Calculations on wurtzite AlN with 4.17% In and 4.17% Lu on the cation sublattice (stress-free, single Al44In2Lu2N48 special quasirandom structure, lowest-barrier path found without constraints for polarization reversal in 48 formula units) with r2SCAN (remark: not checked against measurements) yield a switching barrier of 81.8 meV per formula unit.
Calculations on polar orthorhombic HfO2 (space group 29) with cation-site In at 6.25% and compensating O vacancies on 1.56% of the O sublattice ((111) thin film, in-plane biaxial strain -2%, one Hf30In2O63 quasirandom supercell, homogeneous ferroelectric switching along the Pbcm path in which O²⁻ penetrates the cation planes) with r2SCAN (remark: not checked against measurements) yield a switching barrier of 171.9 meV per formula unit, an energy of the reversed state relative to the start, with the dopants left in place of 9.4 meV per formula unit and a spontaneous polarization (half the charge switched along c) of 68.1 μC/cm².
Calculations on wurtzite AlN with 16.7% Zn and 16.7% Ti on the cation sublattice (uniform switching path through layered-hexagonal, (0001) film, ε_biax = +3%, one quasirandom Al32Zn8Ti8N48 cell) with r2SCAN (remark: not checked against measurements) yield a switching barrier of 152.0 meV per formula unit, an energy of the reversed state relative to the start, with the dopants left in place of -2.4 meV per formula unit and a spontaneous polarization (half the charge switched along c) of 113.6 μC/cm².
With r²SCAN+rVV10, we obtain for polar orthorhombic (Pca21) HfO2 with Y on 12.5% of the cation sites and compensating vacancies on 3.12% of the O sites ((111) film at 0% biaxial strain, one quasi-random Hf28Y4O62 cell, uniform polarization reversal with oxygen crossing the cation planes, through Pbcm) (remark: not checked against measurements) a switching barrier of 184.2 meV per formula unit, an energy of the reversed state relative to the start, with the dopants left in place of 21.8 meV per formula unit, a spontaneous polarization (half the charge switched along c) of 70.3 μC/cm² and a spontaneous polarization (normal to the film) of 40.8 μC/cm².
With LDA, we obtain for polar orthorhombic (Pca21) ZrO2 with Lu on 6.25% of the cation sites and compensating vacancies on 1.56% of the O sites ((111) film at -2% biaxial strain, one quasi-random Zr30Lu2O63 cell, lowest unconstrained path found for polarization reversal in 32 formula units) (remark: not checked against measurements; its saddle is one of uniform reversal) a switching barrier of 15.1 meV per formula unit.
Calculations on orthorhombic Pca2₁ ZrO2 ((011) film, biaxial strain ε = 0%, lowest-lying unconstrained +P to −P path found, 32 f.u.) with PBEsol (remark: not checked against measurements) yield a switching barrier of 43.1 meV per formula unit.
Calculations on HfO2:(Mg,W) in the polar Pca2₁ phase, on 6.25% and 6.25% of cation sites respectively (0 GPa, one Hf28Mg2W2O64 quasirandom supercell, spatially uniform +P to −P switching, cross-plane oxygen motion through Pbcm) with r²SCAN+rVV10 (remark: not checked against measurements) yield a switching barrier of 149.7 meV per formula unit, an energy of the reversed state relative to the start, with the dopants left in place of 2.1 meV per formula unit and a spontaneous polarization (half the charge switched along c) of 69.3 μC/cm².
With LDA, we obtain for polar orthorhombic (Pca21) ZrO2 with uncompensated vacancies on 3.12% of the O sites ((001) film at 0% biaxial strain, Zr32O62 cell, uniform polarization reversal with the polar and spacer layers swapping roles) (remark: not checked against measurements) a switching barrier of 45.4 meV per formula unit, an energy of the reversed state relative to the start, with the dopants left in place of 11.4 meV per formula unit and a spontaneous polarization (half the charge switched along c) of 57.9 μC/cm².
Calculations on wurtzite AlN with 12.5% Sr and 12.5% Zr on the cation sublattice (zero stress, single Al36Sr6Zr6N48 SQS, homogeneous polarization switching via the nonpolar h-BN-like phase) with LDA (remark: not checked against measurements) yield a switching barrier of 167.4 meV per formula unit, an energy of the reversed state relative to the start, with the dopants left in place of -15.2 meV per formula unit and a spontaneous polarization (half the charge switched along c) of 118.5 μC/cm².
With HSE06 on r²SCAN+rVV10 geometries, we obtain for HfO2 in the polar orthorhombic Pca2_1 structure with La replacing 12.5% and Si replacing 6.25% of the cations, charge-balanced by vacancies on 3.12% of the O sites (fully relaxed at zero stress, one Hf26La4Si2O62 special quasirandom structure, uniform switching path that exchanges the polar and spacer layers) (remark: not checked against measurements; probably an upper bound) a switching barrier of 43.4 meV per formula unit.
With LDA, we obtain for polar orthorhombic (Pca21) HfO2 with La on 6.25% of the cation sites and Ta on 6.25% of the cation sites ((001) film at +2% biaxial strain, one quasi-random Hf28La2Ta2O64 cell, uniform polarization reversal with oxygen crossing the cation planes, through Pbcm) (remark: not checked against measurements) a switching barrier of 153.3 meV per formula unit, an energy of the reversed state relative to the start, with the dopants left in place of -0.3 meV per formula unit and a spontaneous polarization (half the charge switched along c) of 69.8 μC/cm².
With HSE06 on r²SCAN+rVV10 geometries, we obtain for HfO2 (Pca2₁) doped with Ti at 6.25% of the cation sublattice ((001) film under 0% biaxial strain, one quasirandom Hf30Ti2O64 supercell, lowest of the unconstrained polarization-reversal paths found, 32 f.u. reversed) (remark: not checked against measurements) a switching barrier of 38.6 meV per formula unit.